DFT results

* bare amorphous Al₂O₃ surface, ligand transfer O* + NbCl5 → O-NbCl4* + Cl*, which hands Cl to a top Al atom (originally bonded to 3 O), 1.11 nm² slab cell: transition-state theory on r²SCAN+rVV10 (remark: not checked against measurements; a higher saddle may lie on the way; a ligand has nearly transferred in the adsorbed state; one patch of a glass that a learned potential made) log10 k_ads→TS (s⁻¹) at 150 °C, adsorbed state as reactant 2.7, log10 k_ads→TS (s⁻¹) at 250 °C, adsorbed state as reactant 4.5, log10 k_ads→TS (s⁻¹) at 350 °C, adsorbed state as reactant 5.7
* added Ca atom in a-Zn₂SiO₄, charge q = +2, average of all cells: DD-PBE0 on r²SCAN geometries (remark: not checked against measurements; a learned potential made the glass; a lower path may be missing) energy barrier to migrate 10 Å from the most stable site 2.55 eV
* CdSe (space group P6₃mc, #186), hexagonal wurtzite, shear plane (0001), shear direction [21̄1̄0], cell otherwise free to deform: r²SCAN volume strain εV under 21% applied shear strain -2.2 %, volume strain εV under 24.5% applied shear strain -3.0 %, volume strain εV under 28% applied shear strain -4.1 %, volume strain εV under 31.5% applied shear strain -5.3 %
* gas-phase proton-transfer reaction Al(CH₃)₃ + CH₃SH → Al(CH₃S)(CH₃)₂ + CH₄: PW6B95-D3(BJ)//ωB97X-D3(BJ) (remark: the same calculation in ωB97M-V missed its lab check on activation energies) enthalpy of activation at 298 K (singlet pathway, from separated reactants) 8.4 kJ mol⁻¹
* amorphous InGaZnO₄ surface at a coverage of 6.9 OH per nm², surface O atom (bonded to H and In, and to Hf of the adsorbate; 0.2 Å above the adsorbate-free surface's top heavy atom) beside the adsorbed product of the step O-HfCl3* + H2O → O-HfCl2(OH)* + HCl (earlier: HfCl4 binds at O-H and loses Cl as HCl), adsorbed at a surface density of 0.86 × 10¹⁴ per cm²: r²SCAN+rVV10 (remark: one small patch, and a learned potential made the glass; the surface is metastable, as it has a lower form; the product may have lower forms) d(O–H) 0.96 angstrom, d(O–In) 2.11 angstrom, length of the O-Hf bond to the adsorbed species 2.16 angstrom
* the reaction SiCl2N(CH3)2* → SiClN(CH3)2* + Cl* on Ni/Si-terminated NiSi(010) (axes b < a < c): harmonic transition-state theory on r²SCAN+rVV10//rev-vdW-DF2 (remark: the same calculation in rev-vdW-DF2 missed its lab check on barriers; the barrier may be too low, as DFT didn't follow the whole path) base-10 logarithm of the forward reaction rate constant in s⁻¹ at 200 °C 9.7, base-10 logarithm of the forward reaction rate constant in s⁻¹ at 300 °C 10.2, base-10 logarithm of the forward reaction rate constant in s⁻¹ at 400 °C 10.5, log10(k_rev/s⁻¹) at 300 °C, per site at unit coverages 1.5
* elementary step MoF₅(ads) + SiH₃(ads) → MoF₄(ads) + SiH₃F(ads) on Mo/Si-terminated tetragonal MoSi₂(110): RPBE//rev-vdW-DF2 (remark: a lower path, on which other bonds change too, may exist) Ea relative to separately adsorbed reactants 0.96 eV
* ZrC (space group Fm3̄m, #225), interstitial B (Bᵢ) diffusion, at the top of the highest barrier on the 3D diffusion pathway, 2 C neighboring B: r²SCAN Bader charge on B 1.18 e, B Bader volume 4.2 Å^3
* a Ga dangling bond (backed by three As) near the interface of HfO2 on GaAs(110), 1.0 Å into the GaAs from interface 2, the lower (110) face of GaAs against HfO2, total charge 0, reaction: Ga• + H2O → Ga-OH + H: HISS + transition-state theory with a kT/h prefactor (remark: one path at one site in one model; the dangling bond's spin starts on another atom; the released atom ends up bonded, not free; the reactants have a lower arrangement; not checked against measurements) log10 of the ZPE-corrected forward rate constant in s⁻¹ at 125 °C 7.7, log10 of the ZPE-corrected forward rate constant in s⁻¹ at 400 °C 10.0
* acetylacetonate deligation of adsorbed Al(acac)(CH₃) to Al(CH₃)* + acac* on the Rh(100) surface, acac: acetylacetonate: optB88-vdW//rev-vdW-DF2 (remark: this method puts whole depositions too far uphill) surface reaction energy ΔE, each adsorbate in its own cell 0.67 eV
* *CHCHCCH(O)CH₂CH₂CC + *O → *CCHCCH(O)CH₂CH₂CC + *OH on Ir(100): harmonic transition-state theory on r²SCAN+rVV10//rev-vdW-DF2 (remark: the same calculation in rev-vdW-DF2 missed its lab check on barriers) log10 of the forward rate constant in s⁻¹ at 200 °C, per site at unit coverages 5.5, log10 of the forward rate constant in s⁻¹ at 300 °C, per site at unit coverages 6.8, log10 of the forward rate constant in s⁻¹ at 400 °C, per site at unit coverages 7.8, log10(k_rev/s⁻¹) at 300 °C, per site at unit coverages 8.3
* amorphous In-Zn oxide (In:Zn = 1:2), Zn atom (bonded to 4 O; 2.15 Å from the defect) at an O vacancy (charge +2; the missing O was bonded to 2 In and 2 Zn; nearest metals Zn at 2.2 Å, Zn at 2.7 Å, In at 2.8 Å, In at 3.0 Å and Zn at 3.1 Å): r²SCAN (remark: not checked against measurements; a learned potential made the glass; without the cell's charged background, about 0.2 eV higher per unit of positive charge; with the core hole its sign may differ) Zn 1s XPS binding energy shift (initial-state approximation) referenced to the mean of all Zn sites in the defect-free film 0.34 eV, change in the atom's initial-state Zn 1s binding energy on introducing the defect 0.23 eV
* first transition state in the aqueous cleavage of the Ge-Ge bond of Ge(OH)3-GeH3 (a cluster model of germanium) by water (helped by NH3), 3 further explicit waters, etchant at 1 mol/L, associative path; at this point: Ge-O forms and H transfer: B3LYP-D4/C-PCM Ge–Ge(leaving group) distance 2.439 angstrom, imaginary frequency (absolute value) 791 cm^-1, germanium–oxygen separation along the forming bond 2.166 angstrom, attack angle relative to the bond to the leaving group 88 °
* a-Si₃N₄ slab carrying 4.3 F and 4.3 NH per nm² of surface, etch step (*N)2(*NH)SiF + HF(g) + HF(g) → (*N)(*NH)SiF2 + *NH + HF(g) (HF breaking the Si-N back bond (to *N), with a second HF as the proton's relay), Si site, starting coordination 1 F (1.59 Å) + 3 N (1.69, 1.80, 1.84 Å), rupture of the 1.80 Å bond, lateral cell area 1.16 nm²: RPBE//r²SCAN+rVV10 (remark: not checked against measurements; a ligand bridges two atoms, which the equation doesn't show; its edge-sharing tetrahedra may be unusually reactive; one patch of a glass that a learned potential made; one site of one small amorphous model; the surface is metastable, as it has a lower form) net energy change from isolated reactants to isolated products 0.28 eV
* tetragonal rutile SnO₂, Ru dopant on a Sn site, charge +1, spin 3/2, about D2h symmetry, nucleus: O with 1 Ru at 1.98 Å and 2 Sn at 2.11 Å, 1.98 Å from the atom with the most spin, mean of 2 alike: HSE06 Fermi contact hyperfine coupling a_iso of ¹⁷O -1.72 MHz, ¹⁷O anisotropic hfi parameter (A∥ − a)/2 -4.01 MHz, quadrupolar coupling constant χ of oxygen-17 6.48 MHz, nuclear quadrupole coupling asymmetry η 0.60, Voronoi spin population of the atom 0.092 electrons, spin-up minus spin-down s occupation in the atom's PAW sphere 0.001 electrons
* C diffusion along the coincidence interface of Ru(0001) with N-terminated WC-type TaN(0001), matched at 16:13 surface cells, rotated by 13.9°, TaN strained by 2.2% and 2.2%: r²SCAN (remark: this method missed its lab check; an idealized interface) segregation energy, E_seg, with respect to the most stable bulk site in Ru (negative for attraction) -0.62 eV
* amorphous Ga-Zn oxide (Ga:Zn = 2:1), O atom (bonded to 2 Ga and 1 Zn; to 2 Ga and 2 Zn without the defect; 3.46 Å from the defect) at interstitial H (charge -1; as H on metal; nearest metals Ga at 1.5 Å, Ga at 3.3 Å, Zn at 3.3 Å, Ga at 3.3 Å and Ga at 3.4 Å): r²SCAN (remark: not checked against measurements; a learned potential made the glass; usually not the lowest form at this charge; includes a lasting rearrangement of the glass; without the cell's charged background, about 0.2 eV higher per unit of positive charge; with the core hole its sign may differ) O 1s XPS binding energy shift (initial-state approximation) referenced to the mean of all O sites in the defect-free film 0.03 eV, change in the atom's initial-state O 1s binding energy on introducing the defect -0.30 eV
* In-Zn-O in the amorphous phase (In:Zn at. ratio 1:1), Zn atom (bonded to 4 O; 2.99 Å from the defect) at an O vacancy (charge 0; the missing O was bonded to 2 In and 2 Zn; nearest metals In at 1.4 Å, Zn at 1.7 Å, In at 2.6 Å, Zn at 2.7 Å and Zn at 3.0 Å): HSE06 on r²SCAN geometries (remark: such values missed their lab check; a learned potential made the glass; it may ionize in a larger cell) C_Q (e²qQ/h) of ⁶⁷Zn 19.1 MHz
* the reaction Al(CH3)2* + ZrF4* → Al(CH3)2F* + ZrF3* on Al-terminated D023-ZrAl3(110): optB88-vdW//rev-vdW-DF2 (remark: the same calculation in rev-vdW-DF2 missed its lab check; the saddle has no imaginary mode on a rigid slab) Ea relative to separately adsorbed reactants 0.62 eV
* bare CoSi2(111), ending in a Si-Co-Si trilayer, ordered monolayer of the thiol C6H6S (R-SH → RS* + ½ H2, R = phenyl), molecular coverage 4.1 nm⁻², 2 per periodic cell: BEEF-vdW on rev-vdW-DF2 geometries (remark: not checked against measurements) grafting energy per molecule from the vapour onto the ungrafted surface (favourable when negative) -1.09 eV, substrate workfunction (WF) before SAM deposition 5.37 eV
* BCl₃ on the bare silver (111) surface, not dissociated, surface concentration 0.87E14 cm-2: r²SCAN+rVV10 surface distortion energy 0.00 eV, adsorbate distortion energy 0.00 eV, interaction energy between the deformed adsorbate and the deformed surface -0.48 eV, ΔEc,nl on adsorption (nonlocal dispersion term) -0.34 eV, zero-point energy change upon adsorption (ΔZPE) 0.00 eV, highest-frequency harmonic mode of the adsorbate 929 cm^-1
* ZrSSe/PtSe₂ heterobilayer (ZrSSe on top, ordered Se-Zr-S from the bottom) under interlayer sliding from AbC AbC to AbC BcA stacking, stacking order: bottom → top, anions: uppercase, in-plane lattices: strained to match: r²SCAN+rVV10 (remark: not checked against measurements) a 3.709 angstrom, biaxial strain in the PtSe₂ layer 0.59 %, in-plane biaxial strain of the ZrSSe (Se-Zr-S, bottom to top) layer -0.65 %, size of the electrostatic potential jump across an isolated ZrSSe layer strained to this lattice 0.059 V, electrostatic potential step change (top − bottom, in vacuum) 5.1 mV, magnitude of ΔP_2D/2 on switching (out-of-plane dipole per unit area) 0.023 pC/m
* Zn₃MgSe₄ (space group P4̄3m, #215), Co dopant on a Mg site, ordered alloy: DD-RSH-CAM minimum Co–Se interatomic distance in charge state 0 2.48 angstrom, magnitude of the Co displacement from its lattice site for defect charge 0 0.00 angstrom
* alpha-GaN, complex of an As dopant on a N site and a Zn dopant on a Ga site, charge 0, spin 1/2, about Cs symmetry, nucleus: N with 3 Ga at 1.92 to 1.93 Å and 1 Zn at 1.96 Å, 3.27 Å from the atom with the most spin: PBEsol on HSE06 geometries ¹⁴N isotropic hyperfine coupling constant 4.85 MHz, ¹⁴N anisotropic hyperfine constant b (A∥ = a + 2b) 3.51 MHz, CQ(¹⁴N) -0.67 MHz, Voronoi spin population of the atom 0.068 electrons
* bare AlN (101̄0) substrate, N atom (bonded to 2 H and N, and to Al of the surface; donating an H bond to N; one of 2 alike) of intact adsorbed N2H4, adsorbed at a surface density of 1.08 × 10¹⁴ per cm²: r²SCAN on r²SCAN+rVV10 geometries ground-state Bader charge of N -1.00 e, atoms-in-molecules (AIM) charge on N with the core vacancy present and its charge counted -1.03 e, core-hole-induced increase in the adsorbate's Bader electron count (overestimates CT) 0.30
* interstitial H close to the interface of Al₂O₃ on the In-terminated (001) surface of InP, 9.1 Å into the InP from interface 1, the upper cation-terminated (001) face of InP against Al2O3, bonded to 1 P at charge +1, bonded to 1 In at charge -1: HISS (remark: one site in one model; its depth differs with its charge; the same calculation in HSE06 missed its lab check) defect effective U parameter centered on charge state 0 -0.66 eV
* CdTe (F-43m) with P on 1.56% of the Te sites (2.3×10²⁰ cm⁻³), periodic array of neutral dopants, at the undoped r2SCAN+rVV10 lattice, no spin-orbit coupling: TASK on r²SCAN geometries (remark: not checked against measurements) hole–dopant coupling strength (RMS matrix element × cell volume, Δk = 0.42 Å⁻¹, 0.12 eV from the VBM) 45 eV Å³
* chlorine diffusing along a symmetric Σ3 (112)[11̄0] tilt boundary in FCC copper: PBEsol (remark: the same calculation in r2SCAN missed its lab check; may depend on the cell's width) Arrhenius activation energy for diffusion along [11̄0], including any point-defect formation term 1.03 eV, activation energy difference relative to bulk diffusion, along the easiest direction -0.57 eV, activation enthalpy of s·δ·Dgb relative to volume diffusion, lowest-energy direction -1.07 eV
* zinc-blende AlAs (space group F-43m), O on As's site, charge +1, C3v symmetry, local vibrational mode: the 2nd highest of 5: HSE06 at r²SCAN's lattice (remark: the structure may be metastable in r2SCAN; may lie within the host's longitudinal optical band) ω_harm (64-site cell, 1 k-point) 414 cm^-1
* InAlP₂ (P-4m2) with 1.56% of the P sites occupied by Te (3.4×10²⁰ cm⁻³), ordered alloy, periodic dopants in charge state q = 0, undoped lattice parameters from r2SCAN, w/o SOC: LAK on r²SCAN geometries (remark: the same calculation in HSE06 missed its lab check; the sampled k-points may miss some valleys) electron optical effective mass (undoped host, same electron concentration, jellium background) 0.453 m₀, unscreened plasma frequency of the undoped host with the same number of electrons in a jellium background 1.02 eV
* ZrHfO₄ (space group Pc, #7), complex of a Mg dopant on a Hf site and an O vacancy, O site, 2 Hf + 1 Zr neighbours at a mean 2.11 Å, net moment 0 μB at charge 0 and 1 μB at charge -1: DD-r²SCAN configuration-coordinate difference ΔQ between the q = 0 and q = -1 equilibrium geometries 2.93 amu^½ Å, maximum atomic displacement between charge states 0 and -1 0.24 angstrom
* monoclinic HfO₂ (space group P2₁/c, #14), complex of a S dopant on an O site and a Sr dopant on a Hf site, ground-state structure at each charge state q: DD-r²SCAN (remark: not checked against measurements) relaxation volume at charge +2, Fermi level at the top of the valence band 17.4 Å^3, relaxation volume ΔV_rel of the +2 charge state, Fermi energy at the conduction band edge 19.9 Å^3, dΔE_f/dε for (001) in-plane biaxial strain (positive in tension), q = +2, εF = 0 at the VBM -388 meV/%, formation energy change per unit tensile strain under [100] uniaxial stress, q = +2, EF at the valence band maximum -124 meV/%